compound; case; theory; remark; result
O vacancy with 2 F atoms added near the interface between HfO2 and GaN(0001); interface 1, GaN (0001) (Ga face)/amorphous HfO2, d = 0.8 Å into the HfO2; HISS; "one site in one model; includes a wider rearrangement of the stack; a lower structure may be missing; not checked against measurements"; "final-minus-initial energy of the passivation reaction, exchanging atoms with molecular F2, at E_F = E_v + E_g/2 of GaN -8.86 eV; passivation reaction energy (negative if exothermic) from 2 HF, releasing H2 (Fermi level at mid-gap of GaN) -2.77 eV"
nitrogen-vacancy–fluorine complex near the interface of Al2O3-capped Al0.25Ga0.75N(0001); depth 1.5 Å in the Al0.25Ga0.75N, Ga-polar (0001) face against Al2O3, interface 1; HISS; "one site in one model; the defect moves or rebonds away from this site; not checked against measurements"; "final-minus-initial energy of the passivation reaction, exchanging atoms with molecular F2, at E_F = E_v + E_g/2 of Al0.25Ga0.75N -3.81 eV; passivation energy using HF, liberating 1/2 H2, negative when exothermic, with E_F at gap centre of Al0.25Ga0.75N -0.77 eV"
Sn on In's site with added F near the interface of amorphous HfO2 on amorphous In2O3; 3.0 Å into the amorphous In2O3 from interface 1; HISS; "one site in one model; includes a wider rearrangement of the stack; not checked against measurements"; "ΔE_pass relative to F2 molecules, E_F at mid-gap of a-In2O3 (negative = exothermic) -1.79 eV; ΔE_pass for HF → passivated defect + 1/2 H2, E_F at midgap of a-In2O3 (negative = exothermic) 1.25 eV"